Calculated properties

crystal & space group & case & theory & remark & result \\
\hline
NbCu$_2$ & I4/mmm, tetragonal & lattice fixed to that of NbPt$_2$ & HSEsol & without LO-TO splitting & highest optical phonon frequency at Γ 194 1/cm \\
Mg$_2$Ni$_3$Si Laves phase & - & - & PBEsol & without LO-TO splitting & highest optical phonon frequency at Γ 434 1/cm \\
MgAu2Sn & Fm-3m & - & PBEsol & without LO-TO splitting & highest optical phonon frequency at Γ 189 1/cm \\
CaLa$_2$Ir & R3m, rhombohedral & under an applied pressure of 2 GPa & AM05 & - & D(E) averaged from about 0.2 eV below to about 0.2 eV above E$_F$ 1.082 states/eV per atom; mean magnitude of the group velocity on the Fermi surface 2.855 10⁵ m/s \\